At the HSE06 level, the Pt3Mo (100) surface (I4/mmm, #139) (5.8 Å thick) (remark: doubtful: it includes the strain energy of another functional's geometry) shows a surface energy σ of 2.58 J/m^2.
At the r²SCAN level, the (110) surface of TaMoNiAl (F-43m) (4.3 Å film) shows a surface energy σ of 2.13 J/m^2.
At the PBEsol level, the Co6Mn5Si (001) surface (Immm, #71) (17.8 Å thick) shows a surface energy σ of 2.93 J/m^2.
At the r²SCAN level, the BiLaBa (100) surface (I4/mmm, #139) (9.9 Å thick) shows a surface energy σ of 0.60 J/m^2.
According to HSE03, the (11-20) surface of HfCu2 (P6/mmm) (10.6 Å film) (remark: doubtful: it includes the strain energy of another functional's geometry) has a surface energy σ of 1.96 J/m^2.
At the PET-OMAD-S (machine-learned potential) level, the Ag4PdCa5 (110) surface (P4/mmm, #123) (7.6 Å thick) shows a surface energy σ of 0.63 J/m^2.
At the SevenNet-l3i5 (machine-learned potential) level, the Ni2PdPtFe2 (110) surface (P4/mmm, #123) (7.4 Å thick) shows a surface energy σ of 1.89 J/m^2.
At the r²SCAN level, the GaCoZr2 (010) surface (P21/m, #11) (11.3 Å thick) shows a surface energy σ of 1.89 J/m^2.
At the r²SCAN level, the Cu2RhBa (11-20) surface (R3m, #160) (8.6 Å thick) shows a surface energy σ of 1.00 J/m^2.
At the mBEEF level, the Sr2TeH2 (100) surface (I4/mmm, #139) (12.3 Å thick) (remark: doubtful: it includes the strain energy of another functional's geometry) shows a surface energy σ of 0.84 J/m^2.
According to BEEF-vdW, the CoIr2Ti4 (0001) surface (R-3m, #166) (13.8 Å thick) (remark: doubtful: it includes the strain energy of another functional's geometry) has a surface energy σ of 1.44 J/m^2.
According to PBEsol, the Pd4ScAs2 (001) surface (P42/mnm, #136) (8.0 Å thick) has a surface energy σ of 1.37 J/m^2.
At the MACE-MPA-0 (machine-learned potential) level, the (100) surface of IrAgGe2 (Pmn21) (5.5 Å film) shows a surface energy σ of 0.69 J/m^2.
According to r²SCAN, the BiY4Mg3 (11-20) surface (R-3m, #166) (10.6 Å thick) has a surface energy σ of 0.89 J/m^2.
According to r²SCAN, a (100) slab of Ca2Pb (dicalcium plumbide) (Pnma, #62) (11.0 Å thick) (remark: doubtful: it includes the strain energy of another functional's geometry) has a surface energy σ of 0.63 J/m^2.
At the SevenNet-0 (machine-learned potential) level, the AlB2-type scandium diboride (10-11) surface (P6/mmm, #191) (12.8 Å thick) shows a surface energy σ of 1.81 J/m^2.
According to PET-OMAD-S (machine-learned potential), the Rb2H2Te (010) surface (C2/c, #15) (8.9 Å thick) has a surface energy σ of 0.16 J/m^2.
At the PET-OMAD-S (machine-learned potential) level, the (100) surface of Ti4MoIr3 (I4/mmm) (4.4 Å film) shows a surface energy σ of 2.28 J/m^2.
At the r²SCAN+rVV10 level, the (100) surface of NiS2 (Pnnm) (9.0 Å film) shows a surface energy σ of 0.87 J/m^2.
At the HISS level, a (010) slab of Cu2SnS3 (dicopper tin trisulfide) (Fdd2, #43) (17.1 Å thick) (remark: doubtful: it includes the strain energy of another functional's geometry) shows a surface energy σ of 0.50 J/m^2.
At the r²SCAN level, the Zn2Zr3Sc2 (11-20) surface (R3m, #160) (9.5 Å thick) shows a surface energy σ of 1.54 J/m^2.
According to PBEsol, the (110) surface of TlInF3 (C2/m) (8.4 Å film) has a surface energy σ of 0.19 J/m^2.
In the lab, ZnSe (F-43m) shows a surface energy of 0.6 J/m² ((110) face, fracture energy, fracture experiments). At the r²SCAN+D4+SOC level, a (11-20) slab of ZnSe (zinc selenide) (R3m, #160) (4.0 Å thick) (remark: doubtful: it includes the strain energy of another functional's geometry) shows a surface energy σ of 0.41 J/m^2.
According to PET-OMAD-S (machine-learned potential), the InNbZr2 (110) surface (P4/mmm, #123) (7.5 Å thick) has a surface energy σ of 1.63 J/m^2.